1. yttrium sulfide fluoride (space group P6_3/mmc): r2SCAN meta-GGA bandgap pressure coefficient αP -3.9 meV/GPa, computed band gap volume deformation potential 0.35 eV, computed direct-gap volume deformation potential aV -0.07 eV, bulk modulus under hydrostatic loading 89.9 GPa
2. C3Mo2Nb2 (space group C2/m): r2SCAN meta-GGA first-neighbor distance r(Mo–C) 2.10 Å, first-neighbor distance r(Nb–C) 2.17 Å